Calculated properties

Q: What does r2SCAN give for SrLi6F8 (R-3, No. 148)?
A: The density is 2.971 g/cm³, the mean distance to the nearest neighbour is 1.903 Å, the lattice constant a is 8.186 Å, the lattice constant c is 8.125 Å and the mean distance from the Li site to its 7 nearest neighbours is 2.278 Å.